Simulation summary

We ran HSE06 hybrid DFT on the orthorhombic TiNb₅Mo₆ (001) surface (space group Immm, #71) (6.8 Å film) and found that its work function is 4.75 eV.
When the (110) surface of Zr2Ag3 (space group I4/mmm) (9.5 Å film) is calculated with GGA-PBEsol, the work function is 4.13 eV.
When Sb_Se (site 6 of 8) in a sheet of HfPt₄S₂Se₈ (1 in 16) is calculated with GGA-PBEsol (remark: doubtful), the work function is 5.33 eV.
We ran SG4 on the (010) surface of LaNi2Al5 (space group Immm) (10.5 Å film) and found that its work function is 3.89 eV.
We ran DFT-LDA on the tetragonal Y₅RhAu₄ (110) surface (space group P4/mmm, #123) (7.5 Å film) and found that its work function is 3.08 eV.
When the tetragonal LaAg₂Al₂ (100) surface (space group I4/mmm, #139) (9.0 Å film) is calculated with HSE06 hybrid DFT, the work function is 3.71 eV.
We ran HSE06 hybrid DFT on a film with its surfaces parallel to the (110) planes of Sc₄PdIn₃ (about 9 Å thick (on the ordered crystal's own axes), with Tl for the outermost In) and found that its work function is 3.73 eV.
We ran GGA-PBEsol on the monoclinic Hf₂TiN₂ (001) surface (space group C2/m, #12) (22.5 Å film) and found that its work function is 3.16 eV.
We ran HSE06 hybrid DFT on the monoclinic Sr₆GeN₂ (010) surface (space group C2/m, #12) (10.5 Å film) and found that its work function is 2.53 eV.
When the tetragonal UAsTe (100) surface (space group P4/nmm, #129) (6.1 Å film) is calculated with GGA-PBEsol, the work function is 3.82 eV.
We ran r2SCAN meta-GGA on the trigonal Co₃PdNi₂ (11-20) surface (space group P3m1, #156) (6.3 Å film) and found that its work function is 4.44 eV.
When the (001) surface of Pd8Cu2In (space group C2/m) (11.8 Å film) is calculated with r2SCAN+rVV10, the work function is 4.79 eV.
When the monoclinic Ni₂Al₅ (001) surface (space group C2/c, #15) (16.5 Å film) is calculated with GGA-PBEsol, the work function is 4.46 eV.
When Ta_Mo in a sheet of MoTe₂ (1 in 12) is calculated with rev-vdW-DF2, the work function is 5.03 eV.
When the monoclinic CoNi₄Al₅ (110) surface (space group C2/m, #12) (7.6 Å film) is calculated with SCAN+rVV10, the work function is 4.68 eV.
When the (100) surface of VPd2 (space group Immm) (9.4 Å film) is calculated with GGA-PBEsol, the work function is 4.47 eV.
When the tetragonal EuPtGe₃ (100) surface (space group I4mm, #107) (8.9 Å film) is calculated with r2SCAN meta-GGA, the work function is 4.22 eV.
We ran GGA-PBEsol on the orthorhombic MnFe₇ (100) surface (space group Cmmm, #65) (5.6 Å film) and found that its work function is 4.03 eV.
We ran GGA-PBEsol on the trigonal Rh₂In₂Sn (10-10) surface (space group P-3m1, #164) (3.8 Å film) and found that its work function is 4.31 eV.
We ran r2SCAN+rVV10 on the monoclinic Nb₄Au (001) surface (space group C2/m, #12) (16.2 Å film) and found that its work function is 3.70 eV.
When the orthorhombic Y₇Pt₂Se₂ (010) surface (space group Imm2, #44) (22.6 Å film) is calculated with HSE12, the work function is 3.66 eV.
When a film with its surfaces parallel to the (11-20) planes of BaAgSi (about 11 Å thick (on the ordered crystal's own axes)) is calculated with GGA-PBEsol, the work function is 3.22 eV.
When the tetragonal LaRhPdSi₂ (100) surface (space group I-4m2, #119) (8.3 Å film) is calculated with r2SCAN+SOC, the work function is 4.00 eV.
We ran HSE06 hybrid DFT on the tetragonal MgPd₅Al₄ (110) surface (space group P4/mmm, #123) (6.4 Å film) and found that its work function is 4.63 eV.
We ran DFT-LDA on a (110) film of Ru2CoCuAl4 (about 8 Å thick, with Ir for the outermost Al) and found that its work function is 5.27 eV.
We ran GGA-PBEsol on the tetragonal HfPd₅In₄ (101) surface (space group P4/mmm, #123) (9.7 Å film) and found that its work function is 4.55 eV.
We ran GGA-PBEsol on the cubic NbMnRuIr (110) surface (space group F-43m, #216) (8.7 Å film) and found that its work function is 4.68 eV.
When the (110) surface of Hf3MoRu2 (space group P4/mmm) (4.5 Å film) is calculated with HSE06 hybrid DFT, the work function is 3.86 eV.
When the rhombohedral MgNi₂In₄ (11-20) surface (space group R-3m, #166) (10.7 Å film) is calculated with HSE06 hybrid DFT, the work function is 4.16 eV.
We ran r2SCAN meta-GGA on the orthorhombic TiV₂Ir (110) surface (space group Ama2, #40) (7.8 Å film) and found that its work function is 4.07 eV.
We ran HISS on the orthorhombic Ge₅Si₃C₂ (010) surface (space group Imm2, #44) (7.3 Å film) (remark: doubtful) and found that its work function is 4.71 eV.
When the (100) surface of PdAu2Al6 (space group Immm) (4.2 Å film) is calculated with r2SCAN+SOC, the work function is 4.66 eV.